DFT results

Formula; Symmetry; System; Functional; Result
orthorhombic PbSnSTe; #25; (001) in-plane biaxial strain of -1%; LDA; "longest S bond length in the first coordination shell 3.011 Å; lattice strain perpendicular to the (001) planes 0.869 %"
Ti2SeS; Pmm2; +1.2% biaxial strain in the (010) plane; LDA; "longest S bond length in the first coordination shell 2.474 Å; lattice strain perpendicular to the (010) planes -0.877 %"
monoclinic ordered SnS0.75Se1.25; #8; (010) in-plane biaxial strain of -1.5%; rev-vdW-DF2; "longest S bond length in the first coordination shell 2.643 Å; lattice strain perpendicular to the (010) planes 0.702 %"
orthorhombic ordered PbS0.125Se0.875; #38; uniaxial [100] strain of +2%; rev-vdW-DF2; "longest S bond length in the first coordination shell 3.174 Å; average lateral strain -0.126 %"
monoclinic ordered MoS1.25Se0.75; #8; (100) in-plane biaxial strain of -2.4%; PBE+D3(BJ); "longest S bond length in the first coordination shell 2.391 Å; lattice strain perpendicular to the (100) planes 0.912 %"
beta-tin monosulfide; -; uniaxial [001] strain of +1.2%; rev-vdW-DF2; "longest S bond length in the first coordination shell 2.916 Å; average lateral strain -0.348 %"
Mo4Te7S; Cm; +1.5% biaxial strain in the (001) plane; rev-vdW-DF2; "longest S bond length in the first coordination shell 2.460 Å; lattice strain perpendicular to the (001) planes -0.574 %"
monoclinic Pb6S5Se; #12; (100) in-plane biaxial strain of -3%; PBEsol; "longest S bond length in the first coordination shell 2.971 Å; lattice strain perpendicular to the (100) planes 2.403 %"